DFT results

Calculations on (001)-oriented polar orthorhombic Hf0.5Zr0.5O2 (space group Pca2_1) between short-circuited (0001)-oriented titanium electrodes (film thickness 8 cation planes, ordered cation arrangement, misfit strain taken up by hcp Ti, sharp interfaces, no domain walls, P measured from cubic fluorite) with RPBE on r2SCAN+rVV10 geometries (remark: not checked against measurements; the film became distorted at an interface) yield an out-of-plane electric field E_z inside the film (negative if antiparallel to P) of -2.7 MV/cm.